the gas-phase protolysis BI2CH3 + HI → BI3 + CH4
functional: ωB97X-D3(BJ)
bond length r(B–C) (reactant 1, reacting bond): 1.55 angstrom
MBO of the reacting B–C bond in reactant 1: 1.23
q_Hirshfeld(B) in the first reactant: 0.09 e
separation between the H and I atoms of the second reactant's reacting bond: 1.61 angstrom
Mayer bond order of the reacting H-I bond in the second reactant: 0.99